Computed values

Formula & Symmetry & System & Functional & Remark & Defect formation energy [eV] \\
\hline
barium yttrium zinc germanide BaYZn$_{2}$Ge$_{2}$ & #194 & neutral hydrogen interstitial ($\mathrm{H_{i}}$), 36-atom simulation cell, with respect to the elemental phases & PBEsol & - & -0.75 \\
BiAsSe3 & - & neutral Se vacancy (next to 3 Bi) in a sheet, 45-atom cell, from the pure elements & r2SCAN & doubtful: it includes the strain energy of another functional's geometry & 1.16 \\
Au$_{4}$Ag$_{3}$Al intermetallic & #123 & neutral gold-site vacancy ($\mathrm{V_{Au}}$) (13-fold site), 32-atom simulation cell, with respect to the elemental phases & TM & doubtful: it includes the strain energy of another functional's geometry & 1.18 \\
ordered Ga$_{0.75}$Al$_{0.25}$P$_{0.25}$As$_{0.75}$ & #25 & neutral phosphorus-on-aluminum antisite defect ($\mathrm{P_{Al}}$), 32-atom simulation cell, with respect to the elemental phases & mBEEF & doubtful: it includes the strain energy of another functional's geometry & 3.57 \\